Calculations on a Si dangling bond (backed by two O and one Si) near the interface of SiO2 on Si(111) (1.4 Å into the amorphous SiO2 from interface 1) with TASK (remark: one site in one model; one charge is only metastable; the same calculation in HSE06 missed its lab check) yield a (0/-1) charge transition level above the Si VBM of 1.55 eV.